DFT results

formula; case; theory; remark; result
fluorine-passivated Si(100)-2×1 surface with a single F on every dimer atom; N atom (bonded to 2 C and Sn, and to Si of the surface) of intact adsorbed Sn(NMe2)4, surface coverage 0.85 nm⁻²; r²SCAN ΔSCF on r²SCAN+rVV10 geometries; "its lab check passed, but had no case like this; at best metastable, as a reacted form is lower"; core-level N 1s binding energy (from the vacuum level of the adsorbate-free surface, calibrated to one measured line) 405.38 eV
pristine β-Si₃N₄(101̄0); "surface N atom (bonded to 3 Si, and to Zr of the adsorbate; 0.3 Å below the adsorbate-free surface's top heavy atom) beside reacted ZrCl4 (split into Cl2Zr (on N and Si) and 2 × Cl (on Si)), surface coverage 0.76 nm⁻²"; HSE06 ΔSCF on r²SCAN+rVV10 geometries; "its lab check passed, but had no case like this; other products may be lower"; "core-level N 1s binding energy (from the vacuum level of the adsorbate-free surface, calibrated to one measured line) 404.59 eV; core-level N 1s binding-energy shift (relative to the substrate's own line) 1.00 eV"
α-cristobalite SiO2(101) with 4.9 single silanols per nm²; "N atom (in a molecule with no bond to the surface; bonded to 2 C and Zr; one of 4 alike) of intact adsorbed Zr(NMe2)4, coverage 0.61 per nm²"; PBEsol ΔSCF on r²SCAN+rVV10 geometries; "its lab check passed, but had no case like this; at best metastable, as a reacted form is lower"; core-level N 1s binding energy (from the vacuum level of the adsorbate-free surface, calibrated to one measured line) 403.67 eV
amorphous Ta2O5 with 4.7 OH per nm²; "N atom (in C8H19N2Ta; bonded to 2 C and Ta) of the adsorbed product of the step O-H* + O-Ta(NtBu)(NEt2)2* → (O)2Ta(NtBu)(NEt2)* + HNEt2 (earlier: Ta(NtBu)(NEt2)3 binds at O-H and loses NEt2 as HNEt2), coverage 0.79 per nm²"; HSE06 ΔSCF on r²SCAN+rVV10 geometries; "its lab check passed, but had no case like this; one small patch, and a learned potential made the glass; the surface is metastable, as it has a lower form; the product may have lower forms"; core-level N 1s binding energy (from the vacuum level of the adsorbate-free surface, calibrated to one measured line) 402.47 eV
amorphous HfO₂ with 6.7 F atoms/nm²; "N atom (bonded to H and 2 C, and to Hf of the surface; donating an H bond to F) of intact adsorbed HNMe2, surface coverage 0.84 nm⁻²"; HSE06 ΔSCF on r²SCAN+rVV10 geometries; "its lab check passed, but had no case like this; one small patch, and a learned potential made the glass; the surface is metastable, as it has a lower form; a bond of the surface opens"; core-level N 1s binding energy (from the vacuum level of the adsorbate-free surface, calibrated to one measured line) 405.86 eV
Ru(0001) with a quarter monolayer of atomic oxygen adsorbed at hcp hollows in a (2×2) arrangement; "N atom (bonded to 2 C and Hf, and to Ru of the surface; one of 2 alike) of intact adsorbed Hf(NEtMe)4, surface coverage 0.57 nm⁻²"; RPBE ΔSCF on r²SCAN+rVV10 geometries; its lab check passed, but had no case like this; core-level N 1s binding energy (from the Fermi level, calibrated to one measured line) 397.98 eV
bare Ge(100) p(2×2) surface with tilted dimers; "N atom (bonded to 2 C and Hf, and to Ge of the surface; one of 2 alike) of intact adsorbed HfCp(NMe2)3, surface coverage 0.78 nm⁻²"; HSE06 ΔSCF on r²SCAN+rVV10 geometries; "its lab check passed, but had no case like this; partly dissociated, with a bond stretched by over 18%"; core-level N 1s binding energy (from the vacuum level of the adsorbate-free surface, calibrated to one measured line) 403.86 eV
clean W(110); "N atom (in C4H12N2Ti; bonded to 2 C and Ti, and to W of the surface) of the adsorbed product of the step Ti(NMe2)3* → Ti(NMe2)2* + NMe2* (earlier: Ti(NMe2)4 dissociates at its bond to NMe2), surface coverage 0.88 nm⁻²"; PBEsol ΔSCF on r²SCAN+rVV10 geometries; "its lab check passed, but had no case like this; the product may have lower forms"; core-level N 1s binding energy (from the Fermi level, calibrated to one measured line) 398.65 eV
bare (101̄0) face of GaN; "surface N atom (bonded to 3 Ga, and to Si of the adsorbate; 0.2 Å above the adsorbate-free surface's top heavy atom) beside reacted SiCl4 (split into Cl3Si (on Ga and N) and Cl (on Ga)), surface coverage 1.01 nm⁻²"; HSE06 ΔSCF on r²SCAN+rVV10 geometries; "its lab check passed, but had no case like this; other products may be lower"; "core-level N 1s binding energy (from the vacuum level of the adsorbate-free surface, calibrated to one measured line) 402.83 eV; core-level N 1s binding-energy shift (relative to the substrate's own line) 1.05 eV"
pristine (0001) facet of α-phase Al₂O₃; N atom (bonded to H and 2 C, and to Al of the surface) of intact adsorbed HNEt2, surface coverage 0.73 nm⁻²; HSE06 ΔSCF on r²SCAN+rVV10 geometries; -; core-level N 1s binding energy (from the vacuum level of the adsorbate-free surface, calibrated to one measured line) 405.89 eV
bare (101̄0) face of AlN; "N atom (in C9H17N2Zr; bonded to 2 C and Zr, and to Al of the surface; one of 2 alike) of reacted ZrCp(NMe2)3 (split into C9H17N2Zr (on Al and N) and C2H6N (on Al)), surface coverage 0.59 nm⁻²"; r²SCAN ΔSCF on r²SCAN+rVV10 geometries; "its lab check passed, but had no case like this; other products may be lower"; "core-level N 1s binding energy (from the vacuum level of the adsorbate-free surface, calibrated to one measured line) 403.68 eV; core-level N 1s binding-energy shift (relative to the substrate's own line) 2.57 eV; initial-state part of the N 1s shift (relative to the substrate's own line) 2.20 eV; final-state (screening) part of the N 1s shift (relative to the substrate's own line) 0.37 eV"
a-SiO₂/a-InGaZnO₄ stack; "added N atom (bonded to 1 H at 1.02 Å and 3 In at 2.14 to 2.18 Å; 1.2 Å into the amorphous InGaZnO4 from the interface) at an O vacancy with added NH (charge 0; 1.6 Å into the amorphous InGaZnO4 from the interface) in a stack"; r²SCAN ΔSCF on HSE06 geometries; "atoms' shifts narrowly missed their lab check; one small model of the interface"; core-level N 1s binding energy (from the valence band maximum of amorphous InGaZnO4, calibrated to one measured line) 395.89 eV
distorted cubic TaN(100) without adsorbates; "surface N atom (bonded to 5 Ta, and to Zr of the adsorbate; 0.6 Å below the adsorbate-free surface's top heavy atom) beside intact adsorbed ZrCl4, surface coverage 0.65 nm⁻²"; RPBE ΔSCF on r²SCAN+rVV10 geometries; "its lab check passed, but had no case like this; the thin slab distorts; the surface is metastable, as it has a lower form; the slab is probably too thin, so it may be 0.4 eV off"; "core-level N 1s binding energy (from the Fermi level, calibrated to one measured line) 398.14 eV; core-level N 1s binding-energy shift (relative to the substrate's own line) -0.31 eV"
bare (100) face of TiN; "surface N atom (bonded to 5 Ti, and to C of the adsorbate; 0.3 Å below the adsorbate-free surface's top heavy atom) beside reacted CF (split into C (on N and Ti) and F (on Ti)), surface coverage 0.86 nm⁻²"; PBEsol ΔSCF on r²SCAN+rVV10 geometries; "its lab check passed, but had no case like this; other products may be lower"; "core-level N 1s binding energy (from the Fermi level, calibrated to one measured line) 398.69 eV; core-level N 1s binding-energy shift (relative to the substrate's own line) 1.26 eV"
nitrided SiO2 on 4H-SiC(11-20); "N atom (bonded to 3 Si at 1.75 to 1.77 Å; 5.1 Å from the defect's centre; 0.9 Å into the 4H-SiC from the interface) at interstitial H (charge -1; 3.5 Å into the amorphous SiO2 from the interface) in a stack"; r²SCAN ΔSCF on HSE06 geometries; "atoms' shifts narrowly missed their lab check; one small model of the interface"; core-level N 1s binding energy (from the valence band maximum of 4H-SiC, calibrated to one measured line) 396.00 eV
hydroxylated (1̄11) surface of monoclinic ZrO₂ with 4.5 bridging OH groups per nm²; "N atom (bonded to 2 H and N; donating an H bond to O) of intact adsorbed N2H4, surface coverage 0.75 nm⁻²"; PBEsol ΔSCF on r²SCAN+rVV10 geometries; its lab check passed, but had no case like this; core-level N 1s binding energy (from the vacuum level of the adsorbate-free surface, calibrated to one measured line) 404.92 eV